Computed values

According to DFT-HSE06, Hg substituting for Cd (site 3 of 4) in MgCd2STe2 (Cm) (1 in 12) has a unit-cell edge length a of 16.40 Å, a cell parameter along the b axis of 4.465 Å, a unit-cell parameter c of 10.62 Å, an average of the 4 shortest interatomic distances from the doping site of 2.809 Å and a relative change in mean atomic volume of 0.006 %. At the DFT-PBEsol level, Rh substituting for In in Ti2InN (P63/mmc) (1 in 8) shows a density of states N(E) averaged over approximately EF ± 0.4 eV of 0.510 states/eV per atom. According to DFT-PBEsol, Al2 Co3 Ga2 Ir1 (Pmmm, no. 47) has a magnetization M of 0.02 μB per atom. According to OFR2, B6 Hf2 Nb1 (P6/mmm, no. 191) has a cell volume per atom of 9.6 Å^3/atom. At the DFT-r2SCAN level, Sb substituting for Se (site 2 of 6) in BiAs3Se6 (P21/m) (1 in 24) shows an energy of substitution of 1.21 eV. According to DFT-HSE06, a neutral Co vacancy defect in Al3 Co2 Ni2 Pt1 (Cmmm, no. 65) (periodic cell with 32 atoms) has a density of states N(E) averaged over approximately EF ± 0.4 eV of 0.297 states/eV per atom, a spin polarization near EF of -9.37 %, a total magnetization of the cell of 11.24 Bohr magnetons and a largest atomic spin magnetic moment of 1.692 Bohr magnetons. According to DFT-HSE06, a neutral Si vacancy defect (next to 6 Ti and 3 Zr) in Si1 Ti1 Zr1 (P31m, no. 157) (periodic cell with 27 atoms) has a density of states N(E) averaged over approximately EF ± 0.4 eV of 0.497 states/eV per atom. At the HISS level, Ag4 Al1 (I4/m, no. 87) shows a density of states N(E) averaged over approximately EF ± 0.2 eV of 0.232 states/eV per atom. At the DFT-r2SCAN level, Al8 Co3 Ni1 Ru4 (I4/mmm, no. 139) shows a ρ of 7.164 g/cm3, an average nearest-neighbour interatomic distance of 2.510 Å, a unit-cell edge length a of 8.178 Å, a unit-cell parameter c of 5.931 Å, a Co–neighbour distance averaged over the 8 closest atoms of 2.516 Å and a Ni–neighbour distance averaged over the 8 closest atoms of 2.554 Å. According to DFT-r2SCAN, a neutral Te-on-Cd antisite defect (site 4 of 6) in Cd2 S1 Te1 (P3m1, no. 156) (relative to the pure elements, supercell of 36 atoms) has a ΔEf of 2.44 eV. At the DFT-r2SCAN level, the (11-20) facet of Ni7 Pd1 (R-3m, no. 166) (d_slab = 5.0 Å) shows a density of states N(E) averaged over approximately EF ± 0.2 eV of 0.949 states/eV per atom, a spin polarization near EF of -66.86 % and a largest atomic spin magnetic moment of 1.024 Bohr magnetons. At the DFT-r2SCAN level, the neutral Sr self-interstitial in H5 Ni1 Sr2 (I4mm, no. 107) (periodic cell with 32 atoms) (remark: doubtful) shows a total magnetization of the cell of 2.493 Bohr magnetons.